Simulation summary

Within transition-state theory on HSE06-D3(BJ)//r²SCAN+rVV10 (no better than guessing on published processes), the initial uptake of MoO2Cl2 with no inhibitor on H:Si<sub>0.5</sub>Ge<sub>0.5</sub>(100)-2×1 (one H per dimer atom) vs a-HfO<sub>2</sub> (6.7 OH nm⁻²) (partial pressure of the precursor: 10 Pa) (remark: r2SCAN+rVV10 missed its lab check on sticking probabilities; first steps on ideal surfaces, not a film's selectivity; one patch of a glass that a learned potential made; the limits are for a further step that takes 1 s or no time; this approach missed its lab check on selectivity) is found to have a lower limit of [log10 R<sub>uptake</sub>(H-terminated SiGe) − log10 R<sub>uptake</sub>(HfO<sub>2</sub>)] at 250 °C of -8.2, a lower limit of [log10 R<sub>uptake</sub>(H-terminated SiGe) − log10 R<sub>uptake</sub>(HfO<sub>2</sub>)] at 400 °C of -7.3, a lower limit of [log10 R<sub>uptake</sub>(H-terminated SiGe) − log10 R<sub>uptake</sub>(HfO<sub>2</sub>)] at 550 °C of -6.5, an upper limit at 250 °C of the common logarithm of the rate of uptake on SiGe with H termination normalised to that on HfO<sub>2</sub> of -5.4, an upper limit at 400 °C of the common logarithm of the rate of uptake on SiGe with H termination normalised to that on HfO<sub>2</sub> of -5.1 and an upper limit at 550 °C of the common logarithm of the rate of uptake on SiGe with H termination normalised to that on HfO<sub>2</sub> of -4.9.